According to DFT (r2SCAN), InGaZnO4 (R3m) containing 3.1×10²¹ cm⁻³ of I_O defects (6.25% of O sites) (Ga and Zn on distinct layers, neutral supercell dopants, site coordinated by 1 Ga + 3 Zn, host r2SCAN lattice constants, SOC neglected) (remark: not checked against measurements; the structure may be peculiar to so small a cell; its carriers are neither clearly free nor bound; the valence band edge is ill-defined) has a doping-induced shift of the lowest sublevel of the split valence band edge of -0.525 eV, a weight of the lowest split VBM level in the spectral function of 20 %, a shift of the second-lowest VBM sublevel (doped − undoped) of 0.074 eV and a weight of the second-lowest split VBM level in the spectral function of 34 %.
At the r2SCAN+rVV10 level, a shorted capacitor of polar (Pca21) Hf0.5Zr0.5O2 (001) between Mo(110) electrodes (8 cation planes thick, ordered alloy, bcc Mo strained to fit the film, abrupt single-domain model, polarization counted from cubic fluorite, with Ru in place of the metal of the electrode's first plane at its top interface, polarized toward the top interface, at the interface that the polarization points away from) (remark: not checked against measurements; an electrode reconstructed) shows a surface density of contacts between the film's O and the electrode's Mo of 18.9 per nm², a length of the shortest contact between oxygen in the film and molybdenum in the electrode of 2.06 angstrom, an average O(film)–Mo(electrode) bond length of 2.18 angstrom, a surface density of contacts between the film's Zr and the electrode's Mo of 12.6 per nm², a length of the shortest contact between zirconium in the film and molybdenum in the electrode of 2.96 angstrom and an average Zr(film)–Mo(electrode) bond length of 3.38 angstrom.
At the r2SCAN+rVV10 level, Sn(NMe2)4 adsorbed on θ-TaN(0001), with a full layer of NH in the places of the next N (associative (non-dissociative) adsorption at 1.12 nm⁻²) (remark: not checked against measurements; an idealized termination) shows an adsorption energy (negative if bound) of -0.93 eV.
At the DFT (PBEsol) level, an anatase-based superlattice with TiO2 and GeO2 layers parallel to the (001) plane (alternating 5 and 1 cation layers, stress-free, space group I-4m2) (remark: not checked against measurements) shows a frequency of the lowest optical mode at Γ in the 36-atom cell without LO-TO splitting of 50 1/cm and a highest long-wavelength optical phonon frequency (36-atom cell, no longitudinal-transverse splitting) of 819 1/cm.
According to LAK on r2SCAN geometries, the 12 In atoms in amorphous In-Ga oxide (In:Ga = 1:5) (defect-free, quenched sample 3) (remark: such values missed their lab check, which had only other elements; a learned potential made the glass) has a mean abs(C_Q) of In-115 over all sites of 207 MHz, an average absolute ¹¹⁵In NQCC (C_Q) across the 5 sites bonded to 5 O atoms of 209 MHz and an average absolute ¹¹⁵In NQCC (C_Q) across the 7 sites bonded to 6 O atoms of 205 MHz.
At the PBEsol on r2SCAN geometries level, Cu dissolved in ruthenium monosilicide [#221] (chemical potentials bounded by the elemental phases or spontaneous vacancy formation, competing compounds not considered) (remark: the same calculation in r2SCAN missed its lab check; this route is in doubt) shows an equilibrium activation energy for diffusion by the Ru vacancy mechanism, relative to its most stable site (Ru-rich limit) of 6.95 eV and an equilibrium activation energy Q for diffusion via Ru vacancies in the Si-rich limit, measured from its lowest-energy site of 4.19 eV.
At the r2SCAN+rVV10//rev-vdW-DF2 level, NH2NH on Br-precovered Mo(321) (6.3 Br/nm²) (1.11 nm² surface supercell) (remark: the same calculation in rev-vdW-DF2 missed its lab check on clean surfaces) shows a formation energy ΔEf with respect to gaseous NH3 and H2 of 0.19 eV and a change in E_ads with respect to the pristine surface (positive = less strongly bound) of 0.54 eV.
At the RPBE//rev-vdW-DF2 level, the reaction SiClI3* → SiI3* + Cl* on Co/Si-terminated CoSi2(110) (remark: not checked against measurements) shows a ΔE of reaction with adsorbates at infinite separation of -0.96 eV.